DFT results

## stibnite antimony sulfide (Pnma)
TASK results
theoretical band gap: 1.97 eV
experimental value: band gap 1.7 eV (antimonite)

## Hf2 N2 O1 (I4/mmm)
hybrid DFT (HSE06) results
theoretical band gap: 3.02 eV

## Mn1 Ru1 Zn4 (P4/mmm)
DFT (LDA) results
theoretical band gap: 0.00 eV

## Li1 Rb2 Sb1 (F-43m)
DD-RSH-CAM results
theoretical band gap: 1.49 eV

## Cd1 K1 Li1 S2 (P3m1)
TPSSh results
theoretical band gap: 2.48 eV

## Cd1 Ge1 K2 S4 (C2), in the K2CdSnS4 lattice
DD-RSH-CAM results
theoretical band gap: 4.16 eV

## Mo1 Rh2 Zn1 (Pmmm)
hybrid DFT (HSE06) results
theoretical band gap: 0.00 eV

## MnFe2Si (Fm-3m), +1.5% uniaxial strain along [001]
hybrid DFT (HSE06) results
theoretical band gap: 0.00 eV